DFT results

zinc-blende SiGe, W interstitial defect (W_i), ordered phase of the alloy, lowest-energy point on the hopping path; HSE06 (remark: not checked against measurements); principal value of the isotropic elastic dipole tensor, P, for q = 0 (positive = expansive) 2.3 eV
rock-salt zirconium mononitride, substitutional Ti impurity at the Zr site (TiZr); r2SCAN (remark: not checked against measurements); diagonal component of the isotropic elastic dipole tensor, P_11 = P_22 = P_33 (positive for lattice expansion) -7.2 eV
zinc-blende gallium(III) arsenide (F-43m, no. 216), Mo interstitial defect (Mo_i), most stable configuration on the diffusion path; HSE06 (remark: the same calculation in r2SCAN missed its lab check); principal value of the isotropic elastic dipole tensor, P, for q = 0 (positive = expansive) 2.8 eV
zinc-blende aluminium arsenide (F-43m, no. 216), Zn interstitial defect (Zn_i), most stable configuration on the diffusion path; r2SCAN (remark: not checked against measurements); elastic dipole P at charge +2, Fermi level at the valence band maximum, with P_ij = P δ_ij (positive for expansion of the host) 6.0 eV
bcc tantalum metal, substitutional P dopant (PTa); PBEsol (remark: this method missed its lab check); diagonal component of the isotropic elastic dipole tensor, P_11 = P_22 = P_33 (positive for lattice expansion) -7.2 eV
cubic gallium(III) antimonide, substitutional Zn impurity at the Ga site (ZnGa), energetically preferred configuration in each charge state; r2SCAN (remark: not checked against measurements); elastic dipole P at charge -1, Fermi level at the valence band maximum, with P_ij = P δ_ij (positive for expansion of the host) -1.1 eV
zinc-blende indium(III) phosphide (F-43m, no. 216), substitutional Hg impurity at the In site (HgIn), energetically preferred configuration in each charge state; DD-r2SCAN; elastic dipole P at charge -1, Fermi level at the valence band maximum, with P_ij = P δ_ij (positive for expansion of the host) -0.4 eV
rock-salt tantalum monocarbide, substitutional Ag impurity at the Ta site (AgTa); RPBE (remark: not checked against measurements); diagonal component of the isotropic elastic dipole tensor, P_11 = P_22 = P_33 (positive for lattice expansion) 7.5 eV
cubic boron monoarsenide (F-43m, no. 216), substitutional Ge impurity at the B site (GeB), energetically preferred configuration in each charge state; DD-r2SCAN (remark: not checked against measurements); principal value of the isotropic elastic dipole tensor, P, for q = 0 (positive = expansive) 14.1 eV
3C-gallium(III) phosphide, substitutional Cr impurity at the Ga site (CrGa), energetically preferred configuration in each charge state; DD-r2SCAN (remark: not checked against measurements); elastic dipole P at charge +1, Fermi level at the valence band maximum, with P_ij = P δ_ij (positive for expansion of the host) 0.1 eV